DFT results

When unstrained Mn3Ge (hexagonal, P63/mmc) is measured, the ordered moment is 2 μB (for Mn, neutron diffraction). DFT (r2SCAN) predicts that hexagonal Mn3Ge (-2.25% uniaxial strain along [0001], other dimensions held) has a density of states within about 0.2 eV of the Fermi level of 0.674 states/eV per atom, a spin polarisation near the Fermi level of -17.54 %, a largest spin moment on one atom of 3.487 μB, an energy relative to the unstrained cell of 4.104 meV/atom and a uniaxial stress, positive in tension of -4.200 GPa.
rev-vdW-DF2 predicts that Ag1 B2 Ti2 (Cmmm) has a density of states within about 0.2 eV of the Fermi level of 0.522 states/eV per atom.
r2SCAN+SOC predicts that HfZrNb2Ge2 (I4mm) has a density of states within about 0.2 eV of the Fermi level of 0.456 states/eV per atom.
hybrid DFT (HSE06) gives Mn1 Pb1 (P2_13) a density of states within about 0.2 eV of the Fermi level of 0.541 states/eV per atom, a spin polarisation near the Fermi level of -33.17 % and a largest spin moment on one atom of 4.522 μB.